- polar orthorhombic (Pca21) ZrO2 with Co on 3.12% of the cation sites and compensating vacancies on 1.56% of the O sites, stress-free, one quasi-random Zr31CoO63 cell, single domain, axis 1 the long one and 3 along the polarization as counted from fluorite: LDA (remark: not checked against measurements; the gap is narrow, which makes responses unsure) second-order elastic constant C44 79 GPa, second-order elastic constant C55 80 GPa, second-order elastic constant C66 118 GPa
- HfO2 (polar orthorhombic Pca2₁) doped with Sc on 6.25% of the cation sublattice and charge-balanced by vacancies on 1.56% of O sites, (111) film at +1% biaxial strain, one quasi-random Hf30Sc2O63 cell, single domain, axis 1 the long one and 3 along the polarization as counted from fluorite: r²SCAN (remark: not checked against measurements) second-order elastic constant C44 87 GPa, second-order elastic constant C55 76 GPa, second-order elastic constant C66 117 GPa
- Sn-doped polar orthorhombic (Pca2_1) HfO2 with Sn on 6.25% of the cation sites and uncompensated vacancies on 1.56% of the O sites, stress-free, one quasi-random Hf30Sn2O63 cell, single domain, axis 1 the long one and 3 along the polarization as counted from fluorite: r²SCAN (remark: not checked against measurements) second-order elastic constant C44 91 GPa, second-order elastic constant C55 82 GPa, second-order elastic constant C66 123 GPa
- polar o-phase of HfO2 (Pca2₁), (011) film at -3% biaxial strain, single domain, axis 1 the long one and 3 along the polarization as counted from fluorite: LDA (remark: not checked against measurements) second-order elastic constant C44 92 GPa, second-order elastic constant C55 111 GPa, second-order elastic constant C66 159 GPa
- polar orthorhombic (space group No. 29) Hf0.5Zr0.5O2 co-substituted with La (12.5% of cation sites) and Ce (6.25% of cation sites) plus compensating O-site vacancies (3.12% of O sites), stress-free, one quasi-random Hf13Zr13La4Ce2O62 cell, single domain, axis 1 the long one and 3 along the polarization as counted from fluorite: PBEsol (remark: not checked against measurements; the polar phase is strongly distorted) second-order elastic constant C44 70 GPa, second-order elastic constant C55 62 GPa, second-order elastic constant C66 80 GPa
- polar orthorhombic (Pca21) ZrO2 with Ce on 12.5% of the cation sites, (001) film at -2% biaxial strain, one quasi-random Zr28Ce4O64 cell, single domain, axis 1 the long one and 3 along the polarization as counted from fluorite: PBEsol (remark: not checked against measurements) second-order elastic constant C44 78 GPa, second-order elastic constant C55 82 GPa, second-order elastic constant C66 121 GPa
- polar orthorhombic (Pca21) ZrO2 with Ge on 6.25% of the cation sites, (001) film at -1% biaxial strain, one quasi-random Zr30Ge2O64 cell, single domain, axis 1 the long one and 3 along the polarization as counted from fluorite: PBEsol (remark: not checked against measurements) second-order elastic constant C44 78 GPa, second-order elastic constant C55 73 GPa, second-order elastic constant C66 113 GPa
- ZrO2 (polar orthorhombic Pca2₁) doped with La on 6.25% of the cation sublattice and charge-balanced by vacancies on 1.56% of O sites, (001) film at +1% biaxial strain, one quasi-random Zr30La2O63 cell, single domain, axis 1 the long one and 3 along the polarization as counted from fluorite: LDA (remark: not checked against measurements) second-order elastic constant C44 80 GPa, second-order elastic constant C55 75 GPa, second-order elastic constant C66 102 GPa
- ZrO2 (polar orthorhombic Pca2₁) doped with Al on 6.25% of the cation sublattice and charge-balanced by vacancies on 1.56% of O sites, (111) film at 0% biaxial strain, one quasi-random Zr30Al2O63 cell, single domain, axis 1 the long one and 3 along the polarization as counted from fluorite: PBEsol (remark: not checked against measurements) second-order elastic constant C44 62 GPa, second-order elastic constant C55 45 GPa, second-order elastic constant C66 88 GPa
- polar orthorhombic (Pca21) Hf0.5Zr0.5O2 with Sr on 3.12% of the cation sites and compensating vacancies on 1.56% of the O sites, (111) film at +3% biaxial strain, one quasi-random Zr16Hf15SrO63 cell, single domain, axis 1 the long one and 3 along the polarization as counted from fluorite: r²SCAN+rVV10 (remark: not checked against measurements) second-order elastic constant C44 69 GPa, second-order elastic constant C55 40 GPa, second-order elastic constant C66 79 GPa
- polar orthorhombic (Pca21) ZrO2 with Ce on 6.25% of the cation sites, (001) film at 0% biaxial strain, one quasi-random Zr30Ce2O64 cell, single domain, axis 1 the long one and 3 along the polarization as counted from fluorite: r²SCAN+rVV10 (remark: not checked against measurements) second-order elastic constant C44 85 GPa, second-order elastic constant C55 84 GPa, second-order elastic constant C66 119 GPa
- Hf0.5Zr0.5O2 (polar orthorhombic Pca2₁) doped with Mg on 3.12% of the cation sublattice and charge-balanced by vacancies on 1.56% of O sites, (001) film at -2% biaxial strain, one quasi-random Zr16Hf15MgO63 cell, single domain, axis 1 the long one and 3 along the polarization as counted from fluorite: r²SCAN (remark: not checked against measurements) second-order elastic constant C44 88 GPa, second-order elastic constant C55 92 GPa, second-order elastic constant C66 136 GPa
- polar orthorhombic (Pca21) ZrO2 with Sc on 3.12% of the cation sites and Cl on 1.56% of the anion sites, stress-free, one quasi-random Zr31ScO63Cl cell, single domain, axis 1 the long one and 3 along the polarization as counted from fluorite: LDA (remark: not checked against measurements) second-order elastic constant C44 84 GPa, second-order elastic constant C55 92 GPa, second-order elastic constant C66 127 GPa
- polar orthorhombic (Pca21) Hf0.5Zr0.5O2 with Y on 6.25% of the cation sites and compensating vacancies on 1.56% of the O sites, (001) film at -2% biaxial strain, one quasi-random Hf15Zr15Y2O63 cell, single domain, axis 1 the long one and 3 along the polarization as counted from fluorite: r²SCAN+rVV10 (remark: not checked against measurements) second-order elastic constant C44 90 GPa, second-order elastic constant C55 92 GPa, second-order elastic constant C66 135 GPa
- ZrO2 (polar orthorhombic Pca2₁) doped with Y on 6.25% of the cation sublattice and charge-balanced by vacancies on 1.56% of O sites, (001) film at +2% biaxial strain, one quasi-random Zr30Y2O63 cell, single domain, axis 1 the long one and 3 along the polarization as counted from fluorite: PBEsol (remark: not checked against measurements) second-order elastic constant C44 72 GPa, second-order elastic constant C55 56 GPa, second-order elastic constant C66 86 GPa
- Hf0.5Zr0.5O2 (polar orthorhombic Pca2₁) doped with Lu on 6.25% of the cation sublattice and charge-balanced by vacancies on 1.56% of O sites, (111) film at -2% biaxial strain, one quasi-random Hf15Zr15Lu2O63 cell, single domain, axis 1 the long one and 3 along the polarization as counted from fluorite: LDA (remark: not checked against measurements) second-order elastic constant C44 86 GPa, second-order elastic constant C55 93 GPa, second-order elastic constant C66 129 GPa
- ZrO2 (polar orthorhombic Pca2₁) doped with Mg on 3.12% of the cation sublattice and charge-balanced by vacancies on 1.56% of O sites, (001) film at +1% biaxial strain, one quasi-random Zr31MgO63 cell, single domain, axis 1 the long one and 3 along the polarization as counted from fluorite: LDA (remark: not checked against measurements) second-order elastic constant C44 79 GPa, second-order elastic constant C55 78 GPa, second-order elastic constant C66 110 GPa
- polar orthorhombic (Pca21) HfO2 with Sc on 12.5% of the cation sites and F on 6.25% of the anion sites, stress-free, one quasi-random Hf28Sc4O60F4 cell, single domain, axis 1 the long one and 3 along the polarization as counted from fluorite: HSE06 (remark: not checked against measurements) second-order elastic constant C44 92 GPa, second-order elastic constant C55 85 GPa, second-order elastic constant C66 123 GPa
- polar orthorhombic (Pca21) ZrO2 with Ta on 6.25% of the cation sites and N on 3.12% of the anion sites, stress-free, one quasi-random Zr30Ta2O62N2 cell, single domain, axis 1 the long one and 3 along the polarization as counted from fluorite: r²SCAN (remark: not checked against measurements) second-order elastic constant C44 86 GPa, second-order elastic constant C55 82 GPa, second-order elastic constant C66 119 GPa
- HfO2 (polar orthorhombic Pca2₁) doped with Mg on 3.12% of the cation sublattice and charge-balanced by vacancies on 1.56% of O sites, (111) film at +2% biaxial strain, one quasi-random Hf31MgO63 cell, single domain, axis 1 the long one and 3 along the polarization as counted from fluorite: PBEsol (remark: not checked against measurements) second-order elastic constant C44 76 GPa, second-order elastic constant C55 63 GPa, second-order elastic constant C66 103 GPa
- ZrO2 (polar orthorhombic, No. 29) doped with Zn and W on 3.12% and 3.12% of the cation sites respectively, stress-free, one quasi-random Zr30ZnWO64 cell, single domain, axis 1 the long one and 3 along the polarization as counted from fluorite: LDA (remark: not checked against measurements) second-order elastic constant C44 81 GPa, second-order elastic constant C55 88 GPa, second-order elastic constant C66 115 GPa
- polar orthorhombic (Pca21) Hf0.5Zr0.5O2 with Be on 6.25% of the cation sites and compensating vacancies on 3.12% of the O sites, stress-free, one quasi-random Hf15Zr15Be2O62 cell, single domain, axis 1 the long one and 3 along the polarization as counted from fluorite: r²SCAN+rVV10 (remark: not checked against measurements) second-order elastic constant C44 73 GPa, second-order elastic constant C55 68 GPa, second-order elastic constant C66 94 GPa
- ZrO2 (polar orthorhombic Pca2₁) doped with Ba on 3.12% of the cation sublattice and charge-balanced by vacancies on 1.56% of O sites, (111) film at +1% biaxial strain, one quasi-random Zr31BaO63 cell, single domain, axis 1 the long one and 3 along the polarization as counted from fluorite: LDA (remark: not checked against measurements) second-order elastic constant C44 81 GPa, second-order elastic constant C55 80 GPa, second-order elastic constant C66 110 GPa
- Hf0.5Zr0.5O2 (polar orthorhombic Pca2₁) doped with Y on 18.8% of the cation sublattice and charge-balanced by vacancies on 4.69% of O sites, stress-free, one quasi-random Hf13Zr13Y6O61 cell, single domain, axis 1 the long one and 3 along the polarization as counted from fluorite: LDA (remark: not checked against measurements; the polar phase is strongly distorted; a more distorted form of the stress-free polar phase is lower) second-order elastic constant C44 68 GPa, second-order elastic constant C55 65 GPa, second-order elastic constant C66 87 GPa